{"compound": "hexagonal GaN", "system": "substitutional manganese impurity at the gallium site neighboring a substitutional scandium impurity at the gallium site, charge +2, spin 1, about Cs symmetry, nucleus: Ga with 4 N at 1.92 to 2.06 Å, 3.27 Å from the atom with the most spin, mean of 2 alike", "method": "PBEsol on HSE06 geometries", "e²qQ/h for ⁶⁹Ga [MHz]": 29.8, "local spin population from Voronoi analysis [electrons]": 0.009}
{"compound": "alpha-Al2O3", "space_group": "R-3c", "system": "substitutional magnesium impurity at the aluminum site neighboring a copper interstitial defect, most stable configuration of each charge state", "method": "DD-r2SCAN", "remark": "not checked against measurements", "V_rel (q = 0) [Å3]": 13.0, "biaxial strain coefficient of the formation energy, (001) plane, tensile strain positive, charge state q = 0 [meV/%]": -235, "slope of defect formation energy vs. axial tensile strain, uniaxial stress in the [100] direction, q = 0 [meV/%]": -83}
{"compound": "m-HfO2", "system": "substitutional indium impurity at the hafnium site neighboring a substitutional tantalum impurity at the hafnium site, charge +1, spin 1/2, about C1 symmetry, nucleus: In with 7 O at 2.11 to 2.37 Å, part of the defect, 2.2 Å from the atom with the most spin", "method": "HSE06", "¹¹⁵In nuclear quadrupole coupling constant [MHz]": 109, "η_Q": 0.39, "local spin population from Voronoi analysis [electrons]": -0.004, "s contribution to the site's PAW-sphere spin magnetisation [electrons]": -0.003, "spin-up minus spin-down p occupation in the atom's PAW sphere [electrons]": -0.005}
{"compound": "CuBiP2S6 (monolayer, CuInP2S6-type)", "system": "fixed-lattice uniform reversal", "method": "HSE06 on r2SCAN+rVV10 geometries", "remark": "not checked against measurements; not at this method's own saddle", "polarization reversal barrier [meV per 10-atom cell]": 199.52}
{"compound": "Ir", "space_group": "Fm-3m", "system": "Ru solute atom at the (111) surface, Ru substituting for a mid-terrace surface Ir atom on unreconstructed vicinal (332), close-packed B-type steps (triangular microfacet), terrace width 12.5 Å, one Ru per 8.1 Å of step", "method": "PBEsol", "remark": "converged only to about 0.04 eV", "work function change relative to the clean surface [eV]": 0.15}
{"compound": "amorphous oxide of Ga and Zn in the atomic ratio 1:5", "system": "O atom (bonded to 1 Ga and 2 Zn; 3.84 Å from the defect) at interstitial H (charge -1; as H on metal; nearest metals Zn at 1.7 Å, Zn at 1.8 Å, Zn at 2.8 Å, Zn at 3.3 Å and Zn at 3.4 Å)", "method": "r²SCAN", "remark": "such values missed their lab check; a learned potential made the glass; usually not the lowest form at this charge", "C_Q (e²qQ/h) of ¹⁷O [MHz]": 5.14, "asymmetry parameter η of the electric field gradient tensor": 0.46}
{"compound": "Al on Si's site near the interface of SiO2 on the polar faces of Al0.25Ga0.75N", "system": "3.7 Å into the amorphous SiO2 from interface 1, the metal face, (0001), of Al0.25Ga0.75N against SiO2, at a site bonded to 4 O", "method": "r²SCAN", "remark": "one site in one model; shallow levels aren't counted", "thermodynamically stable charge state for all Fermi levels in the Al0.25Ga0.75N gap [e]": -1}
{"compound": "CF4 adsorbed on the hydroxylated bixbyite In2O3 (111) surface (3.4 bridging OH nm⁻²)", "system": "non-dissociative adsorption, θ = 0.56 nm⁻²", "method": "RPBE-D3//r2SCAN+rVV10", "remark": "not checked against measurements", "ΔE_ads (negative means binding) [eV]": -0.12}
{"compound": "Ru(Me-amd)2(CO)2 adsorbed on Al-terminated RuAl(100) precovered with 1.9 Me-amd per nm²", "system": "1.61 nm² cell, Me-amd: N,N'-dimethylacetamidinate", "method": "rev-vdW-DF2", "remark": "this method missed its lab check on clean surfaces", "binding energy to the surface (negative if bound) [eV]": -1.93, "change in adsorption energy relative to the clean surface (positive = weaker binding) [eV]": 0.26}
{"compound": "oxygen vacancy in amorphous In–Ga–Mg–O (In:Ga:Mg = 1:1:1)", "system": "O site surrounded by 1 × In, 1 × Ga and 1 × Mg, average of 4 such sites", "method": "HSE06", "remark": "a learned potential made the glass; not checked against measurements; the RPA puts such levels lower in energy; at some sites another trap is over 1 eV lower", "(0/+2) transition level below the conduction band [eV]": 0.51, "trap depth below E_C of the (+2/0) level, after any downhill migration hop in each charge state [eV]": 0.34, "+2/0 transition level below the conduction band, with both charges kept at one site [eV]": 0.51}
{"compound": "Al2O3/Si(001) interface with a nearby oxygen vacancy", "system": "2.8 Å into the amorphous Al2O3 from interface 1, the upper (001) face of Si against Al2O3, total charge 0, reaction: the O vacancy + H2 → 2 H on its cations", "method": "RPBE + transition-state theory with a kT/h prefactor", "remark": "one path at one site in one model; not checked against measurements", "decadic logarithm of the forward rate constant in 1/s, corrected for zero-point energy, at 125 °C": 3.1, "decadic logarithm of the forward rate constant in 1/s, corrected for zero-point energy, at 400 °C": 7.3, "zero-point-corrected log10 of the reverse reaction rate in s⁻¹ at 125 °C": -8.4, "zero-point-corrected log10 of the reverse reaction rate in s⁻¹ at 400 °C": 0.6}
{"compound": "a-InGaZnO (In:Ga:Zn = 1:1:4)", "system": "O atom (bonded to 1 In and 3 Zn at 1.97 to 2.26 Å), melt-quench model no. 5, without defects", "method": "r2SCAN with semicore states", "remark": "such values missed their lab check; a learned potential made the glass", "C_Q (e²qQ/h) of ¹⁷O [MHz]": 2.66}
{"compound": "In/Re(0001) (single adatom)", "method": "transition-state theory on RPBE with r2SCAN+rVV10's prefactor", "remark": "the same calculation in r2SCAN+rVV10 missed its lab check on barriers; only a scale, as the barrier is under 3 kT", "hop frequency per pathway in the easiest direction at 25 °C [s⁻¹]": 9e+10, "hop frequency per pathway in the easiest direction at 100 °C [s⁻¹]": 1.6e+11, "hop frequency per pathway in the easiest direction at 250 °C [s⁻¹]": 3e+11, "hop frequency per pathway in the easiest direction at 400 °C [s⁻¹]": 4.2e+11}
{"compound": "single Cu adatom on monolayer h-BN under 1.5% of biaxial tension", "method": "transition-state theory on r2SCAN+rVV10", "remark": "this method missed its lab check on barriers; only a scale, as the barrier is under 3 kT", "hop frequency per pathway in the easiest direction at 400 °C [s⁻¹]": 1.4e+11}
{"compound": "substitutionally doped 2H-MoTe2 (P63/mmc, I on Te, site fraction 6.25%, N_I = 1.6×10²¹ cm⁻³)", "system": "bulk layered crystal, periodic neutral dopants, undoped r2SCAN+rVV10 lattice, site symmetry 3m, no SOC", "method": "HSE06 on r2SCAN+rVV10 geometries", "remark": "not checked against measurements", "computed energy gap of the pure host crystal [eV]": 1.181}
{"compound": "amorphous oxide of In and Zn in the atomic ratio 2:1", "system": "O atom (bonded to 3 In and 1 Zn; 2.81 Å from the defect) at interstitial H (charge -1; as H on metal; nearest metals In at 1.9 Å, In at 2.0 Å, Zn at 2.9 Å, In at 3.1 Å and In at 3.1 Å)", "method": "HSE06 on r2SCAN geometries", "remark": "such values missed their lab check; a learned potential made the glass; usually not the lowest form at this charge", "C_Q (e²qQ/h) of ¹⁷O [MHz]": -2.17}